{"formula": "BaPd₂Al₃", "sg": "Cmcm", "xc": "r²SCAN", "NN Pd–Al separation [Å]": 2.54, "NN Ba–Al separation [Å]": 3.43}
{"formula": "C2H30MgO18S2", "sg": "R-3", "xc": "r2SCAN+rVV10", "m_e* [m0]": 0.57}